Computed values

1.6 H atoms nm⁻² on initially bare Si0.5Ge0.5(100) with p(2×2) buckled dimers, cell area 1.23 nm² by r2SCAN+rVV10 (remark: from a provisional projection; one random arrangement of the alloy) -> ⟨ICOHP⟩ before modification (intact back bonds to Ge and Si, surface Si receiving 1 added H) -5.58 eV, bond-averaged ICOHP after surface treatment for the surviving backbonds to Ge and Si of a surface Si atom with 1 newly attached H -5.29 eV